First-principles data

With r2SCAN-L, we obtain for Au3SnSb2 (Fmmm) a near-Fermi-level density of states (DOS, window half-width ≈ 0.4 eV) of 0.468 states/eV per atom.
Calculations on ordered BaSrZn0.5Cd0.5 (Amm2) with vdW-DF3-opt1 yield a near-Fermi-level density of states (DOS, window half-width ≈ 0.4 eV) of 0.914 states/eV per atom and a mixing enthalpy with respect to Cmmm Ba4ZnCd and Cmmm Sr4ZnCd of -0.315 meV atom⁻¹.
With rMS-RPBEl, we obtain for La2AuZnAg2 (Cm) a near-Fermi-level density of states (DOS, window half-width ≈ 0.4 eV) of 0.711 states/eV per atom.
With HISS, we obtain for HfMoGe (Pnma) (-1% isotropic strain within the (010) plane) a near-Fermi-level density of states (DOS, window half-width ≈ 0.4 eV) of 0.278 states/eV per atom, an energy difference ΔE with respect to the unstrained lattice of 2.808 meV atom⁻¹ and an average of the two in-plane principal stresses (tension taken as positive) of -2.847 GPa.
Calculations on YLuZnIn (I4/mmm) with rVV10 yield a near-Fermi-level density of states (DOS, window half-width ≈ 0.4 eV) of 0.655 states/eV per atom.
Calculations on Zr6Al2GaC3 (C2/m) with HSE06 yield a near-Fermi-level density of states (DOS, window half-width ≈ 0.4 eV) of 0.277 states/eV per atom.
With PBEsol, we obtain for ordered In0.5Ga0.5Sb0.75As0.25 (P4mm) a near-Fermi-level density of states (DOS, window half-width ≈ 0.4 eV) of 0.381 states/eV per atom and a maximum zone-centre phonon frequency ω_max of the modelled cell of 176.2 1/cm.
With r2SCAN, we obtain for Lu6CoRhNi4 (I4/mmm) a near-Fermi-level density of states (DOS, window half-width ≈ 0.4 eV) of 0.550 states/eV per atom, a spin polarization around the Fermi energy of 0.23 %, a maximum zone-centre phonon frequency ω_max of the modelled cell of 165.1 1/cm, a maximum spin magnetic moment on a single atom of 1.376 μB and a mixing enthalpy with respect to P4/mmm Lu3RhNi2 and P4/mmm Lu3CoNi2 of 6.497 meV atom⁻¹.
With r2SCAN+rVV10, we obtain for Ni2CuIn (P4/mmm) a near-Fermi-level density of states (DOS, window half-width ≈ 0.4 eV) of 0.456 states/eV per atom.
Calculations on LaAgPt2Tl2 (Cccm) with PBEsol yield a near-Fermi-level density of states (DOS, window half-width ≈ 0.4 eV) of 0.647 states/eV per atom, a Hill-averaged shear modulus GH of 32.87 GPa, a Hill Young's modulus EH of 89.65 GPa, a Hill-averaged Poisson ratio of 0.364, a longitudinal wave velocity of the polycrystalline aggregate of 3.385 km s⁻¹ and a speed of sound (shear waves, polycrystal) of 1.567 km s⁻¹.
Calculations on B2 AlRu with AM05 yield a near-Fermi-level density of states (DOS, window half-width ≈ 0.4 eV) of 0.765 states/eV per atom.
Calculations on face-centered tetragonal In with PBEsol yield a near-Fermi-level density of states (DOS, window half-width ≈ 0.4 eV) of 0.450 states/eV per atom and a maximum zone-centre phonon frequency ω_max of the modelled cell of 119.1 1/cm.
Calculations on Cu2ZnPd (Fm-3m) with r2SCAN yield a near-Fermi-level density of states (DOS, window half-width ≈ 0.4 eV) of 0.309 states/eV per atom.
With LDA, we obtain for Hf2Ti3NbN6 (P-3m1) a near-Fermi-level density of states (DOS, window half-width ≈ 0.4 eV) of 0.415 states/eV per atom.
Calculations on CaRu2P2 (I4/mmm) with LAK yield a near-Fermi-level density of states (DOS, window half-width ≈ 0.4 eV) of 0.292 states/eV per atom.
With PBEsol, we obtain for ordered ZrTe0.25Se0.75 (I4mm) a near-Fermi-level density of states (DOS, window half-width ≈ 0.4 eV) of 0.569 states/eV per atom, a maximum zone-centre phonon frequency ω_max of the modelled cell of 234.7 1/cm and a mixing enthalpy with respect to P4/nmm ZrSe and P4/nmm ZrTe of 18.74 meV atom⁻¹.